K2Ga2As2O7 in Imm2 by r²SCAN => energy spacing of the two uppermost valence bands 0.55 eV
AgCNH2S2 in #122 by r²SCAN => energy spacing of the two uppermost valence bands 0.00 eV
BaAgCuS2 in Cmme by r²SCAN => energy spacing of the two uppermost valence bands 0.73 eV
potassium thallium chloride (K4TlCl5) in #71 by r2SCAN+rVV10 => energy spacing of the two uppermost valence bands 1.31 eV
fluorite-type barium chloride by r2SCAN+rVV10 => energy spacing of the two uppermost valence bands 0.14 eV
C7H9NO in #14 by r2SCAN+rVV10 => energy spacing of the two uppermost valence bands 0.00 eV
gallium hafnium fluoride (GaHfF5) in #15 by r²SCAN => energy spacing of the two uppermost valence bands 0.57 eV
lithium aluminum sulfide (Li5AlS4) in #59 by r²SCAN => energy spacing of the two uppermost valence bands 0.00 eV
O7P2Rb4 in #194 by r²SCAN => energy spacing of the two uppermost valence bands 0.00 eV
K2(H6TeO6)(SeO4) in C2/c by r²SCAN => energy spacing of the two uppermost valence bands 0.00 eV
silver bismuth scandium sulfide (AgBi2ScS5) in #36 by r²SCAN => energy spacing of the two uppermost valence bands 0.06 eV
C16H10 in #14 by r2SCAN+rVV10 => energy spacing of the two uppermost valence bands 0.00 eV